DFT results

* Al3 In1 P4 (P-43m), Si interstitial, chemically ordered alloy: HSE06 shortest Si–P bond length, q = +2 2.33 Å, shortest Si–P bond length, q = -2 2.25 Å